According to PBEsol + harmonic transition-state theory on rescaled r2SCAN geometries and vibrations, O migration by the interstitial mechanism in Ta (Im-3m) (remark: the same calculation in r2SCAN missed its lab check on diffusivities) has a log₁₀[D(100 °C)/(m² s⁻¹)] of -20.3, a log₁₀[D(400 °C)/(m² s⁻¹)] of -14.3, a log₁₀[D(800 °C)/(m² s⁻¹)] of -11.5, an Arrhenius activation energy Ea of diffusion at 400 °C of 1.00 eV and a log₁₀[D₀/(m² s⁻¹)] at 400 °C of -6.8.
According to r²SCAN, an O atom (bonded to 1 In and 2 Zn; 2.32 Å from the defect) at interstitial H (charge +1; as a hydroxyl; nearest metals Zn at 2.4 Å, Ga at 2.5 Å, Zn at 2.7 Å, Zn at 3.3 Å and Zn at 3.3 Å) in low-density amorphous InGaZnO4 (4.75 g/cm³) (remark: such values missed their lab check; a learned potential made the glass; includes a lasting rearrangement of the glass) has a ¹⁷O C_Q of 4.52 MHz and an asymmetry parameter of the nuclear quadrupole interaction of 0.24.
At the GGA-PBEsol level, wurtzite AlN with Ca on 16.7% of the cation sites and V on 8.33% of the cation sites (stress-free, one quasi-random Al36Ca8V4N48 cell) (remark: the same calculation in r2SCAN+rVV10 missed its lab check) shows an ordinary component of the high-frequency dielectric tensor, E ⊥ c of 5.70 and an ion-clamped dielectric constant parallel to c of 5.88.
At the transition-state theory on r2SCAN+rVV10 level, the reaction O-H* + HfCl4 → O-HfCl3* + HCl (first ligand exchange) on TiN(111), with a full layer of O in the places of the next N, and H on one O in three (surface cell area 0.93 nm²) (remark: this method missed its lab check on barriers; a higher saddle may lie on the way) shows a log10 of the rate constant in s⁻¹ from the adsorbed state at 100 °C of 4.1, a log10 of the rate constant in s⁻¹ from the adsorbed state at 200 °C of 6.0, a log10 of the rate constant in s⁻¹ from the adsorbed state at 300 °C of 7.3 and a log10 of the rate constant in s⁻¹ from the adsorbed state at 400 °C of 8.1.
According to ωB97X-D3(BJ), gaseous MoSF (name: fluorosulfidomolybdenum) has a harmonic frequency ω_1 (of 3 modes, lowest first) of 124 cm⁻¹, a harmonic frequency ω_2 (of 3 modes, lowest first) of 580 cm⁻¹ and a harmonic frequency ω_3 (of 3 modes, lowest first) of 646 cm⁻¹.
According to GGA-PBEsol, HfO2:Sc (Pca2₁, 6.25% cation-site substitution, 1.56% of O sites vacant for charge balance) (biaxially strained (0%) (111) film, one Hf30Sc2O63 special quasi-random supercell, monodomain state, direction 1 the long axis and direction 3 the polar axis, with P measured from fluorite) (remark: not checked against measurements) has an e33 piezoelectric coefficient of -1.13 C/m2, an e31 piezoelectric coefficient of -1.34 C/m2, an e32 piezoelectric coefficient of -1.30 C/m2, an e15 piezoelectric coefficient of -0.19 C/m2 and an e24 piezoelectric coefficient of 0.66 C/m2.
At the r2SCAN+rVV10 level, a gain peak (mostly the antisymmetric C-H stretch of CH3 bonded to N) in the infrared difference spectrum (after less before, reacting groups only, field normal to the surface, 20 cm-1 line width) of the step O-H* + SiMe3(NMe2) → O-SiMe2(NMe2)* + CH4 on a-SiO2 (4.1 OH/nm²) (1.5 nm² supercell) (remark: not checked against measurements; one small patch, and a learned potential made the glass; noisy force constants; the product may have lower forms) shows an IR band strength gained per cell, quoted for a single line with the same peak height of 9.6 km/mol.
According to HSE, interstitial O in cubic Y2O3 (Ia-3) (charge +1, spin 1/2, about C1 symmetry) has a net spin magnetization summed over all O sites of 1.01 electrons and a net spin magnetization summed over all Y sites of -0.01 electrons.
At the HSE level, the H–H complex (H_i–H_i) in ZnTe (lowest-energy configuration for each charge state) (remark: not checked against measurements) shows a relaxation volume ΔV_rel of the 0 charge state of 6.2 Å^3, a (dE_f/dε_∥)_min over orientations, (001) biaxial strain, tension positive, q = 0 of -22 meV/%, a max. slope of formation energy vs. (001) biaxial tensile strain across orientational variants of the defect, charge 0 of -15 meV/%, a strain derivative of the defect formation energy for uniaxial stress along [110] (tensile strain positive), charge state 0, minimum over defect orientations of -11 meV/% and a highest slope of formation energy vs. tensile strain among defect orientations, uniaxial stress along [110], charge 0 of -7 meV/%.
At the r2SCAN+rVV10 level, an m-ZrO2 (-111) slab in vacuum (P21/c, 5 cation layers) (double-sided HCl adsorption, 3 per side per 44 Å² cell) (remark: not checked against measurements; sensitive to the arrangement of H; the k-mesh can miss a band edge) shows an average ionization potential of the two surfaces of 8.12 eV, a mean electron affinity of the two faces of 4.58 eV and a computed bandgap energy (counting any surface states) of 3.54 eV.
At the ωB97X-D3(BJ) level, gaseous Si(OH)(OEt)3⁺ (doublet, cation of: triethoxy(hydroxy)silane) shows a Hirshfeld charge q(Si) of 0.61 e, a Hirshfeld (stockholder) charge of coordinated OH of -0.07 e, a least positive Hirshfeld charge on one ethoxo ligand of 0.00 e, a most positive Hirshfeld charge on one ethoxo ligand of 0.47 e, a net Hirshfeld spin population at the Si site of 0.01 and a Hirshfeld spin density on the hydroxide ligand of 0.01.
According to optB88-vdW//rev-vdW-DF2, cyclo-[C(CH2CH3)CH2CH2CH2CH] on Si-terminated CoSi2(111) (remark: the same calculation in rev-vdW-DF2 missed its lab check on binding energies) has a free energy of adsorption with harmonic vibrational contributions at 200 °C and 10 Pa of 0.44 eV, a free energy of adsorption with harmonic vibrational contributions at 300 °C and 10 Pa of 0.69 eV and a free energy of adsorption with harmonic vibrational contributions at 400 °C and 10 Pa of 0.94 eV.
At the HSE level, wurtzite AlN with P on 8.33% of the anion sites (stress-free, Al48P4N44 cell, single domain) (remark: not checked against measurements) shows an elastic constant C11 of 365 GPa, an elastic constant C12 of 133 GPa, an elastic constant C13 of 99 GPa, an elastic constant C33 of 358 GPa and an elastic constant C44 of 109 GPa.
At the HSE06+rVV10 on r2SCAN+rVV10 geometries level, single Al atom on freestanding 1T-TiS2 monolayer with two S vacancies at nearest sites on opposite faces (remark: not checked against measurements; the empty opening is metastable; assumes that the spin changes freely) shows an energy barrier for passing through the monolayer from the landing site of 1.52 eV.
At the transition-state theory with Eckart tunneling on PBE0-D3(BJ)//ωB97X-D3(BJ) level, the gas-phase oxidative addition NbCp(CO)3 + H2 → NbH2Cp(CO)3 (remark: the same calculation in ωB97M-V missed its lab check on rates; in ωB97M-V at 300 °C it's limited by collisions, so only an upper bound; overstated, as the saddle lies below the reactants; may be far slower at low pressure) shows a log10 k_HPL at 100 °C (k in cm³/molecule/s) of -8.8, a log10 k_HPL at 200 °C (k in cm³/molecule/s) of -8.8, a log10 k_HPL at 300 °C (k in cm³/molecule/s) of -8.7 and a log10 k_HPL at 400 °C (k in cm³/molecule/s) of -8.7.
According to rev-vdW-DF2, CH2C(C)CC adsorbed on the Ru (0001) facet (remark: this method missed its lab check) has an E_f (vs. CH4(g), H2(g)) of 5.75 eV.
At the RPBE level, α-MoSi2 shows a lattice parameter a of 3.231 Å and a lattice constant c of 7.905 Å. Experiment gives MoSi2 (I4/mmm) a = 3.202 Å (C11b).
At the optB88-vdW//rev-vdW-DF2 level, the surface reaction cyclo[C(CH2CH3)CH2CH2CH2CH2CH2](ads) → cyclo[C(CH2CH3)CH2CH2CH2CH2CH](ads) + H(ads) on Mo(321) (remark: not checked against measurements) shows a ΔEr (each adsorbed species calculated separately) of -0.72 eV.
At the optB88-vdW//rev-vdW-DF2 level, the reaction cyclo[CH(SiCl)CHCHCHCH]* → cyclo[CH(Si)CHCHCHCH]* + Cl* on Ni/Si-terminated NiSi(111) (remark: not checked against measurements) shows a ΔEr (each adsorbed species calculated separately) of -0.63 eV.
According to ωB97M-V//ωB97X-D3(BJ), gaseous InMe2(PH3)⁻ (in loosely held pieces, anion of: dimethyl(phosphine)indium) has a spin degeneracy of the electronic ground state of 1.
At the rev-vdW-DF2 level, loss of one F atom from adsorbed Al(CH3)3F to the surface, forming Al(CH3)3* and F*, on Al-terminated Al3Ti(110) (remark: this method puts whole depositions too far uphill) shows a ΔEr (each adsorbed species calculated separately) of 0.08 eV.
According to r²SCAN, the carbon vacancy in the carbon core of the 30° basal Shockley partial dislocation in SiC (P63mc, #186) (4H polytype, Burgers vector 1/3⟨1-100⟩, line along ⟨11-20⟩, glide plane (0001), core structure: glide set, with its core atoms paired along the line, one defect per 12.3 Å of line) (remark: this method missed its lab check in Si) has a defect–dislocation binding energy at EF = EV + 0.44 eV, positive for attraction of 2.43 eV and a defect–dislocation binding energy at EF = EV + 1.85 eV, positive for attraction of 3.76 eV.
At the transition-state theory on r2SCAN+rVV10 level, the reaction MoCl5 → MoCl4* + Cl* at a full inhibitor layer of butylphosphonic acid (bound by BuPO3H2 → PC4H10O3* + ½ H2; 5.4 per nm²), less one molecule per cell, on bare (111) face of copper (1.48 nm² periodic slab, gas held at 10 Pa) (remark: not checked against measurements; each molecule is taken to wait as the bound ion; from a constrained structure, not a true saddle; the inhibitors move aside, over an unknown barrier; the reference layer relaxed to a lower form; the top may be a constrained point on the way into the layer; with estimated vibrations) shows a base-10 logarithm of the reverse rate coefficient in s⁻¹ at 400 °C of 0.7.
According to ωB97M-V/SMD//B3LYP-D4, the aqueous cleavage of the Si-N bond of Si(NH2)2F-NHSiH3 (a cluster model of silicon nitride) by NH3 (3 further explicit waters, etchant at 1 mol/L, associative path) (remark: this method missed its lab check; in ωB97M-V/SMD it lies below a neighboring minimum, so is no barrier from that side) has a free energy of the H-transfer transition state TS4 relative to the isolated reactants at 25 °C of 66.8 kJ mol⁻¹.